We ran DFT-r2SCAN on CaLaMgTaO₆ [Pc] (remark: signs depend on the cell's orientation) and found that its d31 coefficient is -0.1 pC/N, its d32 coefficient is 0.6 pC/N, its d33 coefficient is -1.0 pC/N and its d35 coefficient is 1.7 pC/N. We ran r2SCAN+U and HSE06 on Ni2(O3)(SO4) [Pmn21] (remark: signs depend on the cell's orientation) and found that its d15 coefficient is -40.7 pC/N, its d24 coefficient is -6.8 pC/N, its d31 coefficient is -2.1 pC/N, its d32 coefficient is 3.2 pC/N and its d33 coefficient is -3.2 pC/N. We ran r2SCAN+U and HSE06 on Ca₆Ni₅O₁₅ [P2₁] (remark: signs depend on the cell's orientation) and found that its d14 coefficient is 0.6 pC/N, its d16 coefficient is -2.2 pC/N, its d21 coefficient is -0.3 pC/N, its d22 coefficient is 1.8 pC/N, its d23 coefficient is -1.1 pC/N and its d25 coefficient is -1.5 pC/N. When Cu₂ZnSiS₄ [Pc] is calculated with DFT-r2SCAN (remark: signs depend on the cell's orientation), the d11 coefficient is -1.7 pC/N, the d12 coefficient is 1.0 pC/N, the d13 coefficient is 1.2 pC/N, the d15 coefficient is 0.1 pC/N, the d24 coefficient is -0.4 pC/N and the d26 coefficient is 2.4 pC/N. When Ba(ClO3)2 [Fdd2] is calculated with DFT-r2SCAN (remark: signs depend on the cell's orientation), the d15 coefficient is -17.8 pC/N, the d24 coefficient is 1.1 pC/N, the d31 coefficient is 5.7 pC/N, the d32 coefficient is -1.6 pC/N and the d33 coefficient is -4.2 pC/N. When La₅Mo₄O₁₆ [P1] is calculated with r2SCAN+U and PBEsol+U (remark: signs depend on the cell's orientation), the d31 coefficient is -1.0 pC/N, the d32 coefficient is -0.7 pC/N, the d33 coefficient is 2.0 pC/N, the d34 coefficient is -1.7 pC/N, the d35 coefficient is 0.6 pC/N and the d36 coefficient is -0.2 pC/N. When CuMgRhF6 [P42nm] is calculated with DFT-r2SCAN (remark: signs depend on the cell's orientation), the d15 coefficient is -18.2 pC/N, the d31 coefficient is -2.1 pC/N and the d33 coefficient is 5.3 pC/N. We ran r2SCAN and HSE06 on Gd4Zr3O12 [P1] (remark: signs depend on the cell's orientation) and found that its d31 coefficient is 2.4 pC/N, its d32 coefficient is -1.3 pC/N, its d33 coefficient is -3.4 pC/N, its d34 coefficient is 4.3 pC/N, its d35 coefficient is 0.3 pC/N and its d36 coefficient is -0.4 pC/N.